{"formula": "Gd2NCl3", "sg": "Pbcn", "case": "(010) surface, ending in 0.5 Cl (out of NCl) over Gd, Cl, NCl0.5 (out of NCl) and Cl", "xc": "r²SCAN", "calculated electronic band gap of the surface [eV]": 3.52}
{"formula": "L12 FeNi3", "sg": "Pm-3m", "case": "S at infinite dilution", "xc": "r²SCAN", "remark": "it replaces Fe", "enthalpy of solution at saturation [eV]": 1.75, "volume change of the host lattice [Å³ per solute atom]": 0.9, "impurity moment μ_imp [μB]": 0.1}
{"formula": "Ti4N5", "sg": "I4/m", "case": "(110) surface, ending in N over Ti", "xc": "r²SCAN", "WF [eV]": 3.7}
{"formula": "IrSbP", "sg": "P21/c", "case": "(001) surface, ending in Sb over P", "xc": "r²SCAN", "E_surf [J/m^2]": 1.4}
{"formula": "tetragonal Ba5Sr4", "sg": "I4/mmm", "case": "(100) facet, terminated by 2 Ba, with Sr beneath", "xc": "r²SCAN", "outward relaxation of surface Ba atoms relative to the slab center [Å]": 0.09}
{"formula": "tetragonal TaW", "sg": "P4/nmm", "case": "(100) facet, terminated by a half layer of TaW, with TaW beneath", "xc": "r²SCAN", "outward relaxation of surface Ta atoms relative to the slab center [Å]": -0.06, "outward relaxation of surface W atoms relative to the slab center [Å]": -0.16}
{"formula": "cubic cadmium polonide", "sg": "F-43m", "case": "(110) facet, CdPo-terminated, with CdPo beneath", "xc": "r2SCAN+rVV10", "average surface stress (f_xx + f_yy)/2 (positive in tension) [N/m]": 0.4}
{"formula": "brownmillerite-type Sr2MnGaO5", "case": "(110) facet, terminated by a half layer of Mn, with SrO beneath, from the bulk band edges", "xc": "HSE06", "electron affinity χ [eV]": 2.3}
{"formula": "diamond cubic Si", "sg": "Fd-3m", "case": "Sb on Si's site", "xc": "HSE06", "magnetic moment (q = +1) [μB]": 0}
{"formula": "triclinic Fe(CO3)(SO4)", "sg": "P-1", "xc": "r2SCAN+U+rVV10", "calculated monolayer energy gap [eV]": 1.58, "calculated minimum vertical band gap of the free-standing layer [eV]": 1.58}
{"formula": "trigonal BaZn2F6", "sg": "P-31m", "case": "(10-11) facet, F-terminated, with F and Zn beneath", "xc": "r²SCAN", "E_surf [J/m^2]": 0.5}
{"formula": "24R-silicon carbide", "sg": "R3m", "case": "point defect Al_Si, site 3a at 0 0 0.71", "xc": "r2SCAN with HSE06 band edges", "remark": "further charges may be stable", "(0/−1) defect level above the top of the valence band [eV]": 0.53, "(0/−1) defect level below the bottom of the conduction band [eV]": 2.08, "observed": "SiC (4H, P63mc): defect level above the valence band 198 meV (for Al, acceptor, hexagonal Si site); SiC (phase not stated, 4-layer polytype): defect level above the valence band 190 meV (for Al, acceptor, shallowest reported value, approximate, polytype not restated (4H discussed))"}
{"formula": "monoclinic HfO2", "sg": "P21/c", "case": "Al on Hf's site next to Ti on Hf's site", "xc": "HSE06", "remark": "shallow levels aren't counted", "most negative thermodynamically stable charge state [e]": -3}
{"formula": "NiIrO4", "sg": "I41md", "xc": "r²SCAN", "calculated band gap in the presence of spin-orbit coupling [eV]": 0.00}
{"formula": "monoclinic iron(III) niobate", "sg": "C2/m", "case": "(010) facet, terminated by a half layer of FeNbO4, with FeNbO4 beneath, from the bulk band edges", "xc": "r2SCAN+U", "IP [eV]": 7.0}
{"formula": "dolomite-type barium titanium borate", "case": "point defect La_Ba", "xc": "HSE06", "remark": "further charges may be stable; The perfect crystal gains by a distortion that a defect or a carrier set off in another calculation, so it is probably unstable at 0 K, and these numbers are for the undistorted form", "(+1/0) defect level above the top of the valence band [eV]": 3.53, "(+1/0) defect level below the bottom of the conduction band [eV]": 0.71}
{"formula": "triclinic ordered Ga1.75Al0.25O3", "sg": "P-1", "case": "point defect O_i", "xc": "r2SCAN with HSE06 band edges", "remark": "further charges may be stable", "(+2/+1) defect level above the top of the valence band [eV]": 0.67, "(+2/+1) defect level below the bottom of the conduction band [eV]": 3.71, "(+1/0) defect level above the top of the valence band [eV]": 1.16, "(+1/0) defect level below the bottom of the conduction band [eV]": 3.22, "(0/−2) defect level above the top of the valence band [eV]": 3.20, "(0/−2) defect level below the bottom of the conduction band [eV]": 1.18}
{"formula": "monoclinic SrTiGeO5", "sg": "P2_1/c", "case": "point defect V_Ge (q = 0), Ge-rich", "xc": "r²SCAN", "total magnetic moment change ΔM [μB]": 0.0}
{"formula": "orthorhombic Zn5Al3", "sg": "Cmmm", "case": "(110) facet, terminated by 2 Zn, with ZnAl beneath", "xc": "r²SCAN", "WF [eV]": 4.2}
{"formula": "BP0.892As0.108", "sg": "F-43m", "case": "disordered solid solution", "xc": "r²SCAN", "ΔH_f [eV per atom]": -0.4}
{"formula": "SrSiO3", "sg": "P-1", "case": "interstitial H, in the growth that favours it most", "xc": "r2SCAN with HSE06 band edges", "formation energy with the Fermi level at midgap [eV]": 1.15}
{"formula": "rhombohedral RbDyO2", "sg": "R-3m", "case": "point defect N_O", "xc": "HSE06", "remark": "4f levels left out", "(0/−1) defect level above the top of the valence band [eV]": 2.42, "(0/−1) defect level below the bottom of the conduction band [eV]": 2.66}
{"formula": "orthorhombic ZrFe5P3", "sg": "Pnma", "case": "(101) facet, P-terminated, with Fe and ZrP beneath", "xc": "r²SCAN", "WF [eV]": 4.1}
{"formula": "Sr3Ga2As4", "sg": "C2/c", "case": "(001) surface, ending in half a plane of Sr over GaAs, from the bulk band edges", "xc": "r2SCAN+rVV10", "IP [eV]": 3.5}
{"formula": "Sr2Cu2ZrS5", "sg": "C2/m", "case": "(010) surface, ending in Sr2Cu2ZrS5 over Sr2Cu2ZrS5", "xc": "r²SCAN", "E_surf [J/m^2]": 0.8}
{"formula": "hexagonal TiNbGaC", "sg": "P-6m2", "case": "(10-11) facet, Nb-terminated, with C beneath and, on the other side, Ga-terminated, with Ti and C beneath", "xc": "r²SCAN", "surface energy averaged over both terminations [J/m^2]": 2.31, "average isotropic surface stress (positive = tensile) [N/m]": 1.8}
{"formula": "α-aluminium fluoride", "sg": "R-3c", "case": "point defect V_F", "xc": "HSE06", "0–0 transition energy for hole capture starting from charge state 0 [eV]": 7.46, "d_FC (hole capture, initial charge state 0) [eV]": 2.84, "average vibrational quantum for hole capture by a center of charge 0 [meV]": 61, "lower bound on the HR factor for hole capture at charge 0": 46.4, "classical barrier for nonradiative hole capture in charge state 0 [eV]": 1.88, "luminescence band maximum for radiative capture of a hole by the defect with charge 0 [eV]": 4.62}
{"formula": "SrC2-II", "sg": "C2/c", "case": "(10-1) surface, ending in C over Sr, from the bulk band edges", "xc": "r²SCAN", "electron affinity χ [eV]": 2.7}
{"formula": "monoclinic Cd2Sn2Sb3As", "sg": "C2", "case": "(100) facet, terminated by a half layer of Sb, with CdSn beneath", "xc": "r2SCAN+rVV10", "outward relaxation of surface Sb atoms relative to the slab center [Å]": 0.11}
{"formula": "orthorhombic Zr8Co2IrCu", "sg": "C222", "case": "(110) facet, Zr-terminated, with Zr2CoCu beneath", "xc": "r²SCAN", "WF [eV]": 3.7}
{"formula": "monoclinic zinc oxysulfate", "sg": "P2_1/m", "case": "point defect F_O, site 2e at 0.13 0.25 0.01", "xc": "DD-RSH-CAM", "(+1/−1) defect level above the top of the valence band [eV]": 6.42, "(+1/−1) defect level below the bottom of the conduction band [eV]": 1.92}
{"formula": "CrSi", "sg": "P213", "case": "(111) surface, ending in Cr over 3 Si and, on the other side, ending in Si over 3 Cr", "xc": "r²SCAN", "surface energy averaged over both terminations [J/m^2]": 2.09, "average isotropic surface stress (positive = tensile) [N/m]": 0.6}